Compound  Symmetry  System  Method  Result
orthorhombic GeSeS  Pnna, orthorhombic  carriers: holes  HSE06 with spin-orbit coupling where it matters, at 300 K  hole density-of-states effective mass (HSE06) 5.08 m0
thortveitite (Sc2Si2O7)  C2/m  -  HSE06 with spin-orbit coupling where it matters, at 300 K  hole density-of-states effective mass (HSE06) 5.51 m0
Ca2BeH2F4  I-42m  -  HSE06 with spin-orbit coupling where it matters, at 300 K  hole density-of-states effective mass (HSE06) 2.55 m0
tetragonal ReAlSi (rhenium aluminum silicide)  I4mm, tetragonal  -  HSE06 with spin-orbit coupling where it matters, at 300 K  hole density-of-states effective mass (HSE06) 0.58 m0
trigonal Zr3WS8 (zirconium tungsten sulfide)  P312, trigonal  carriers: holes  HSE06 with spin-orbit coupling where it matters, at 300 K  hole density-of-states effective mass (HSE06) 0.65 m0
cubic radium telluride  Fm-3m, cubic  -  HSE06 with spin-orbit coupling where it matters, at 300 K  hole density-of-states effective mass (HSE06) 1.06 m0
cubic thallium(I) orthovanadate  I-43m, cubic  -  HSE06 with spin-orbit coupling where it matters, at 300 K  hole density-of-states effective mass (HSE06) 9.20 m0
monoclinic Hg3V2O6 (mercury vanadium oxide)  C2/m, monoclinic  carriers: holes  HSE06 with spin-orbit coupling where it matters, at 300 K  hole density-of-states effective mass (HSE06) 1.45 m0
orthorhombic Sr5Sb2O2  Ima2, orthorhombic  -  HSE06 with spin-orbit coupling where it matters, at 300 K  hole density-of-states effective mass (HSE06) 0.51 m0; electron density-of-states effective mass (HSE06) 0.67 m0
rhombohedral InSiAsSe  R3m, rhombohedral  -  HSE06 with spin-orbit coupling where it matters, at 300 K  hole density-of-states effective mass (HSE06) 0.88 m0
rhombohedral germanium monoselenide  R3m, rhombohedral  -  HSE06 with spin-orbit coupling where it matters, at 300 K  hole density-of-states effective mass (HSE06) 1.42 m0
BeGa2O4  Pnma  carriers: holes  HSE06 with spin-orbit coupling where it matters, at 300 K  hole density-of-states effective mass (HSE06) 1.47 m0